HSE06 (relaxed in HSE06) + transition-state theory with r²SCAN prefactors run on H_i in low-density a-InGaZnO₄ (ρ = 4.75 g/cm³), 168-atom sample no. 3 (remark: a learned potential made the glass; the activation energy is too high, to judge by measurements) finished: lg(D / cm² s⁻¹) at 100 °C, Fermi level at EC, with trapping at charge -1 = -23.4, lg(D / cm² s⁻¹) at 200 °C, Fermi level at EC, with trapping at charge -1 = -18.8, lg(D / cm² s⁻¹) at 300 °C, Fermi level at EC, with trapping at charge -1 = -15.7, lg(D / cm² s⁻¹) at 400 °C, Fermi level at EC, with trapping at charge -1 = -13.6
transition-state theory on rev-vdW-DF2//r²SCAN+rVV10 run on amorphous TiO2 with 4.1 OH per nm², bis(ethylcyclopentadienyl)ruthenium adsorbed on a full inhibitor layer of acetic acid (bound by AcOH + OH* → C2H3O2* + H2O; 4.1 per nm²), less one molecule per cell,, 1.46 nm² cell, gas at 10 Pa (remark: not checked against measurements; one patch of a glass that a learned potential made; with estimated vibrations) finished: log₁₀ of the equilibrium fractional surface coverage of the undissociated molecule at 250 °C, reactions excluded = -5.5
LC-ωPBE-D3(BJ)/SMD//B3LYP-D4 run on Si–N bond cleavage in Si(OH)₃-NH₂ (a silicon nitride cluster model) by OH⁻ with N(CH₃)₄⁺ in aqueous solution, 3 further explicit waters, etchant at 1 mol/L, its parts already together, associative path (remark: this method missed its lab check) finished: G(product complex) − G(separated reactants) at 25 °C = -55.6 kJ/mol
ωB97M-V/SMD//B3LYP-D4 run on aqueous-phase attack of the OH⁻ ion that cleaves the Si–N bond of Si(NH₂)₃-NHSi(NH₂)₃ (a cluster representing silicon nitride), 3 further explicit waters, etchant at 1 mol/L, associative path (remark: this method missed its lab check) finished: ΔG(separated reactants → reactant complex) at 25 °C = 25.4 kJ/mol, activation free energy from the separated reactants to the first transition state (Si–O bond formation) at 25 °C = 72.2 kJ/mol, ΔG for forming the first intermediate, an adduct, from the separate reactants at 25 °C = 47.0 kJ/mol, free energy of intermediate 2 (an adduct) with respect to the isolated reactants at 25 °C = 21.4 kJ/mol, Gibbs free energy of TS3 (H transfer) relative to the separated reactants at 25 °C = 58.2 kJ/mol, relative free energy ΔG of the adduct INT3 at 25 °C with the separated reactants as reference = 57.8 kJ/mol
transition-state theory on r²SCAN+rVV10 run on amorphous Si₃₆N₂₂C₂₈H₅₄ (SiCN:H, [H] = 39 at.%), reaction Si-H + HCl → Si-Cl + H2 of one molecule with one Si-H bond, at one 1.5 Å bond picked for a low transition state, with the attacked Si bonded to 1 H, 2 N and 1 C, and the leaving H to 1 Si (remark: not checked against measurements; the glass is a bond-switching model; may be several orders of magnitude too high; no tunnelling or back reaction) finished: log10 of the rate constant in s⁻¹ from the pre-reaction complex at 25 °C = 9.3, log10 per-bond rate (s⁻¹, equilibrated with 1 bar of gas, 25 °C) = -4.1
RPBE//rev-vdW-DF2 run on reaction Al(N(CH3)2)(CH3)* → Al(N(CH3)2)* + CH3* on Mo(321) finished: activation energy from the adsorbed reactant = 0.26 eV
rev-vdW-DF2 run on MoO₂I₂* → MoO₂I* + I* on the Si-terminated Mo₃Si(110) surface (remark: this method missed its lab check; it probably has a faster way to split) finished: activation energy from the adsorbed reactant = 0.55 eV, transition-state level on the energy profile, with the gas-phase reactant as zero = -3.38 eV
ωB97M-V/SMD//B3LYP-D4 run on reaction of H₃PO₄ with Ge(OH)₂F–OGe(OH)₃ (model compound for GeO₂) that cleaves the Ge–O linkage in aqueous solution, 3 further explicit waters, etchant at 1 mol/L, associative path (remark: this method missed its lab check; the change with temperature is unreliable) finished: Δ‡G at 80 °C (greatest increase from the reactants or any preceding local minimum) = 48.5 kJ/mol, lg(k/s⁻¹) per bond from Eyring theory at 80 °C and c(etchant) = 1 mol/L = 5.7, Δ‡G at 160 °C (greatest increase from the reactants or any preceding local minimum) = 68.9 kJ/mol, lg(k/s⁻¹) per bond from Eyring theory at 160 °C and c(etchant) = 1 mol/L = 4.6
RPBE run on N atom at the coherent Ir/Ru interface with Ir(111) ∥ Ru(0001), one solute atom per 0.77 nm², matched at 1:1 surface cells, rotated by 0°, Ru strained by 0.5% and 0.5% (remark: not checked against measurements; an idealized interface, with no sites tried inside the Ru) finished: lowest segregation energy, referenced to an interstitial site in bulk Ir (negative values favour segregation) = -0.71 eV
PBEsol ΔSCF on HSE06 geometries run on SiO2 on Si0.75Ge0.25(110) strained to Si, Si atom (bonded to 3 Si at 2.33 to 2.37 Å; 2.3 Å from the defect's centre; 2.6 Å into the Si0.75Ge0.25 from the interface) at a Si vacancy (charge -2; 4.5 Å into the Si0.75Ge0.25 from the interface) in a stack (remark: atoms' shifts narrowly missed their lab check; one small model of the interface; the frozen core made Si's shifts 12% too large in test molecules) finished: Si 2p core-level shift relative to the same atom in the defect-free structure = -1.40 eV, Si 2p binding-energy shift excluding final-state screening, vs. the same atom with no defect = -1.31 eV, final-state term of ΔEB(Si 2p) relative to the same atom in the defect-free model = -0.09 eV
HSE06 hybrid DFT run on wurtzite ZnO in P6₃mc, Ga–vacancy defect pair (GaZn–VZn), charge 0, spin 1/2, about C1 symmetry, nucleus: O with 3 Zn at 2.00 to 2.01 Å, with the most spin finished: oxygen-17 hyperfine interaction tensor eigenvalue closest to zero = 70.2 MHz, ¹⁷O A-tensor eigenvalue of intermediate magnitude = 70.3 MHz, ¹⁷O HFC principal value Aii (greatest in magnitude) = -307 MHz, core-polarization contribution to the ¹⁷O isotropic hyperfine coupling constant = 108 MHz
HSE06//r²SCAN+rVV10 run on Si(100) 2×1 with both atoms of every dimer bearing one H, and I in place of 6.8 H per nm², removal of one surface atom as SiI2(g), 1.18 nm² cell (remark: not checked against measurements; an upper bound) finished: energy cost of removal at the easiest site found, with any ligands abstracted from the surface = 4.44 eV
rev-vdW-DF2 run on bilayer of H-MoSTe (S-Mo-Te from the bottom) on WSe2 in AbA BcB stacking, sites lettered from the bottom, anions in capitals, strained to a common lattice (remark: not checked against measurements; sensitive to the choice of valence shells) finished: vertical distance between the nearest atomic planes of adjacent layers = 3.005 Å
ωB97M-V//ωB97X-D3(BJ) run on gas-phase dissociation SnH3(OMe) → SnH3 + OCH3 (remark: not checked against measurements) finished: BDE(0 K) = 3.21 eV
RPBE on rescaled r²SCAN geometries run on Ru in P63/mmc, free-standing 0.7 nm thick (10-10) film, 6 atomic layers, both faces Ru-terminated and cut 0.78 Å above the next layer, with 8.7 Cl atoms/nm² adsorbed in an ordered layer on the top face, 300 K, current along [0001] (remark: not checked against measurements; functionals differ widely on its moments; the adsorbed atoms are so close that they probably repel and overlap) finished: width-normalised ballistic conductance for a chemical potential shift of -0.2 eV = 9.18 G₀/nm, width-normalised ballistic conductance for a chemical potential shift of -0.1 eV = 10.4 G₀/nm, width-normalised ballistic conductance for a chemical potential shift of +0.1 eV = 7.56 G₀/nm, width-normalised ballistic conductance for a chemical potential shift of +0.2 eV = 8.52 G₀/nm
r2SCAN meta-GGA run on hexagonal HfPdGa in P6̄2c, r2SCAN structure finished: average Fermi velocity = 2.74 ×10⁵ m/s
HSE06 hybrid DFT run on α-quartz SiO2 in P3221, B on Si's site next to interstitial F, in its lowest form at each charge (remark: not checked against measurements) finished: trace of the relaxation volume tensor for q = -1, EF at the VBM = 5.6 Å^3, relaxation volume of the defect with charge -1, electron chemical potential at the CBM = -11.2 Å^3
r²SCAN+rVV10 run on COS/CoSi₂(111), clean surface, Si-Co-Si trilayer termination, coverage 0.91 per nm², intact (remark: at best metastable, as a reacted form is lower in r2SCAN+rVV10) finished: distortion energy of the surface on adsorption = 0.14 eV, adsorbate distortion energy = 3.30 eV, interaction energy (E_int) of the distorted fragments, adsorbate and surface = -4.78 eV, Ec^nl contribution to E_ads = -0.30 eV, ΔZPVE upon adsorption = 0.01 eV, largest harmonic wavenumber of the adsorbed species = 1207 cm^-1
r²SCAN+rVV10 run on ZrO₂:Al,Y (P21/c monoclinic), Al on 3.12% and Y on 3.12% of cation sites, compensating vacancies on 1.56% of O sites, stress-free, one quasi-random Zr30AlYO63 cell finished: cell angle beta = 99.3 °, volume/cation = 34.96 Å^3
RPBE + defect scattering theory run on TiSi2 in Cmcm, Si on Ti's site (remark: not checked against measurements) finished: Δρ0,avg/c in the dilute limit = 40.8 μΩ cm per at.%
r²SCAN + Boltzmann transport run on B2 ScRu in Pm3̄m (remark: this method missed its lab check) finished: electron mean free path λ at 295 K, from the ρλ product and the phonon-limited resistivity = 9.71 nm, current-weighted electron MFP at 295 K = 11.1 nm
B2GP-PLYP-D3(BJ)//ωB97X-D3(BJ) run on gas-phase dissociative ionization e⁻ + Ir(acac)(C2H4) → Ir(C2H4) + acac⁺ (rearranged) + 2 e⁻, acac: acetylacetonato (remark: not checked against measurements) finished: 0 K thermochemical threshold energy = 12.11 eV
transition-state theory on HSE06-D3(BJ)//r²SCAN+rVV10 run on amorphous MoO3 with 4.1 OH per nm² (a model of molybdenum's native oxide), reaction [C6H6N]* + MoO2Cl2 → Cl* + [C6H6N]MoO2Cl at a full inhibitor layer of aniline (bound by aniline + OH* → C6H6N* + H2O; 2.7 per nm²), 1.46 nm² cell, gas at 10 Pa (remark: not checked against measurements; an unconfirmed saddle; its electronic state is in doubt; one patch of a glass that a learned potential made; with estimated vibrations) finished: log k (base 10, k in s⁻¹) for the surface reaction from the adsorbed state at 400 °C = 3.8
transition-state theory on r²SCAN+rVV10 run on disordered RuO2 layer on Ru(0001), with 3.8 OH per nm² (a model of ruthenium's native oxide), HfCl4 adsorbed on a full inhibitor layer of bis(dimethylamino)dimethylsilane (bound by SiMe2(NMe2)2 + H* → SiC4H12N* + C2H7N; 1.9 per nm²), less one molecule per cell,, 1.57 nm² cell (remark: not checked against measurements; one patch of a glass that a learned potential made; with estimated vibrations) finished: Arrhenius activation energy Ea,des for desorption of the intact molecule, T = 250 °C = 2.00 eV, log10 of the attempt frequency for molecular desorption in s⁻¹ at 250 °C = 18.7, log10 of the molecular desorption rate constant in s⁻¹ at 150 °C = -5.1, log10 of the molecular desorption rate constant in s⁻¹ at 250 °C = -0.5, log10 of the molecular desorption rate constant in s⁻¹ at 350 °C = 2.5
ωB97M-V//ωB97X-D3(BJ) run on exit-channel complex of the gas-phase NbI₅ + Si₂H₆ → Nb(SiH₃)I₄ + SiH₃I silylation, singlet (remark: not checked against measurements) finished: H(298 K) − ΣH(free reactants, 298 K) = -26.7 kJ/mol
r²SCAN-D4//ωB97X-D3(BJ) run on IrFCl + F⁺ + 2e⁻ channel in the electron ionization of gas-phase IrF₂Cl (remark: not checked against measurements) finished: 0 K thermochemical threshold energy = 21.07 eV
ωB97M-V//ωB97X-D3(BJ) run on the gas-phase dissociation MeNH2⁺ → NHMe⁺ (rearranged) + H, parent molecule: methylamine (remark: not checked against measurements) finished: dissociation energy (T = 0 K) = 1.21 eV
rev-vdW-DF2 run on Ge in place of one Si atom in the top plane of the Si-terminated NbSi2(10-12) surface (remark: this method missed its lab check on pure metals) finished: energy to replace one silicon atom with germanium using the elemental solids as reservoirs = -0.19 eV, energy change on moving the impurity to this site from an equivalent site 4.1 Å below the surface = -0.58 eV
RPBE//rev-vdW-DF2 run on surface step AlH(CH₃)₂Cl* + Rh(CO)₂* → Rh(CH₃)(CO)₂* + AlH(CH₃)Cl* on the Al/Rh-terminated (110) face of RhAl (remark: this method puts whole depositions too far uphill; a bond is so stretched that an adsorbate may be little more than its pieces) finished: ΔE of reaction with adsorbates at infinite separation = 0.09 eV
CCSD(T)//PBE0-D3(BJ) run on gas-phase reaction SiH3Me → SiH2Me + H finished: BDE_298 = 387.6 kJ/mol
ωB97M-V/C-PCM//B3LYP-D4 with no outer waters and a literature proton hydration energy run on the aqueous equilibrium [WO2F2(H2O)2] ⇌ [WO2F2(OH)(H2O)]⁻ + H⁺ (remark: the same calculation in ωB97M-V/SMD missed its lab check) finished: acid dissociation constant (pKa) at 25 °C = -3.1
r2SCAN meta-GGA run on cubic Ir in Fm3̄m, free-standing (100) nanofilm (thickness 2.31 nm), 12 atomic layers, 300 K, current along [011] (remark: not checked against measurements) finished: width-normalized ballistic conductance = 48.2 G₀/nm, specific ballistic conductance Gb/A = 1.62 ×10¹⁵ S/m², area-normalized ballistic conductance relative to bulk = 0.805, electrical conductivity normalized to the bulk value for the same constant relaxation time = 0.661